rev-vdW-DF2 predicts that hexagonal BN (ε_[11-20] = +1%, uniaxial) has a ΔE vs. the undeformed cell of 2.257 meV per atom and an applied uniaxial stress (σ > 0 for tension) of 8.128 GPa.
PET-OMat-S (machine-learned potential) predicts that monoclinic Ta5NbN6 (#8) has a minimum optical phonon frequency ω_min at the Γ point (imaginary modes negative) of 155.2 cm⁻¹.
EAM (force field) gives tetragonal MoAl2 (#123) ((001) biaxial strain, ε_∥ = +1.5%, ε_⊥ = 0) a ΔE vs. the undeformed cell of 4.366 meV per atom and a mean in-plane stress σ_∥ (positive = tensile) of 2.062 GPa.
PBEsol predicts that PbSrSb4O12 (P-31m) has a ΔE_f of -1.73 eV/atom.
PBEsol gives cubic TaGe (#216) a volume of 24.2 Å^3/atom.
PBEsol predicts that TaZrN (P4/nmm) has a volume of 14.5 Å^3/atom.
PBE+U predicts that Gd2Co15Ni2 (R-3m) has a cell length a of 8.342 Å and a c-axis lattice parameter of 12.07 Å.
MACE-MPA-0 (machine-learned potential) predicts that rhombohedral Mg2SiGeO6 (#146) has a compression modulus of 176 GPa.
PBE gives trigonal SrCd2Sb2 (#164) (biaxially strained by +0.75% in the (10-10) plane) a calculated energy gap of 0.00 eV.
r²SCAN predicts that orthorhombic ZrNb3O8 (#65) has a volume of 12.1 Å^3/atom.
LDA predicts that layered perovskite Sr2RuO4 (#139) has an electronic density of states near the Fermi level (within about 0.2 eV) of 0.504 states/eV per atom and a largest atomic spin magnetic moment of 0.000 μB.
SCAN predicts that monoclinic GaAl3PAs3 (#8) (ε_[010] = -0.8%, uniaxial) (remark: doubtful) has a m_e* of 0.28 m₀.
r²SCAN predicts that orthorhombic GeSb2Se2Te2 (#44) (at 1 gigapascals) has a cell length a of 5.764 Å, a cell parameter along the b axis of 5.988 Å, a c-axis lattice parameter of 11.89 Å, a ρ_calc of 5.900 g/cc, an average distance from each atom to its closest neighbor of 2.688 Å and a minimum distance from Se to its nearest neighbors of 2.419 Å.
PBE0@PBE gives monoclinic YAlO3 (#12) a calculated energy gap of 6.59 eV.
r²SCAN+D3(BJ) gives Ga3PAs2 (Imm2) a calculated direct band gap of 1.697 eV.
PBEsol predicts that half-Heusler HfPdSn (remark: doubtful) has an average high-frequency dielectric constant of 18.79 and a long-wavelength index of refraction (isotropic average) of 4.335.